Simulation summary

| formula | symmetry | case | method | remark | result |
|---|---|---|---|---|---|
| orthorhombic In<sub>4</sub>GeS<sub>3</sub> | Pmmn, orthorhombic | (100) facet, 11.1 Å film | HISS | - | calculated bandgap 0.00 eV |
| Ca<sub>2</sub>MnI<sub>6</sub> (calcium manganese iodide) | - | neutral I vacancy defect (Vac<sub>I</sub>) in a sheet, 36-atom cell | HISS | doubtful | VBM depth below vacuum 3.29 eV |
| Nb4O5 | P42/nmc | Fe substituting for Nb, 1 in 16 | HSE06 | - | spin polarization around the Fermi energy -10.79 %; net magnetic moment of the simulation cell (spin only) 1 Bohr magnetons; maximum site-projected spin moment 3.451 Bohr magnetons |
| monoclinic MoTaAs<sub>3</sub> (molybdenum tantalum arsenide) | C2/m, monoclinic | - | r2SCAN | - | density of states within about 0.4 eV of the Fermi energy 0.429 states/eV per atom |
| orthorhombic In<sub>4</sub>NAs<sub>3</sub> | Amm2, orthorhombic | As-site P (P<sub>As</sub>) (site 1 of 2), 1 in 12 | HSE06 | - | energy of substitution -0.01 eV |
| Ru2Co3Al5 | P4/mmm | - | HSEsol | - | calculated bandgap 0.00 eV |
| chalcopyrite CuInTe<sub>2</sub> | - | Cu-site Cd (Cd<sub>Cu</sub>), 1 in 8 | HSE06 | - | energy of substitution 0.70 eV |
| β-MoSi<sub>2</sub> | P6<sub>2</sub>22, hexagonal | - | PBEsol+DMFT | - | long-time d-shell moment in the paramagnet (maximum over sites) 0.035 Bohr magnetons; largest equal-time local magnetic moment of any d shell 1.676 Bohr magnetons |
| orthorhombic Pb<sub>8</sub>O<sub>15</sub>Br | Imm2, orthorhombic | - | r2SCAN | - | lattice parameter a 7.015 Å; unit cell dimension b 13.91 Å; lattice constant c 7.392 Å |
| orthorhombic Mg-Pd compound MgPd<sub>2</sub> | Pnma, orthorhombic | (010) facet, 8.2 Å film | r2SCAN | - | density of states within about 0.2 eV of the Fermi energy 0.280 states/eV per atom |
| cubic Cs<sub>2</sub>TaBr<sub>6</sub> (cesium tantalum bromide) | Fm-3m, cubic | - | HSE06 | - | density of states within about 0.4 eV of the Fermi energy 0.767 states/eV per atom |
| BaGa2Te4 | Cccm | - | r2SCAN | - | bulk elastic modulus 23 GPa |